USb2O6 (space group C2/m, #12), neutral vacancy on the oxygen sublattice (next to 1 Sb), 36-atom cell
functional: HSE06+D3(BJ)
theoretical largest energy gap near the Fermi level: 1.356 eV
theoretical HOMO-LUMO gap: 1.300 eV